DFT results

TM predicts that intermetallic SrCuIn3 (#107) has a density of states N(E) averaged over approximately EF ± 0.2 eV of 0.381 states/eV per atom.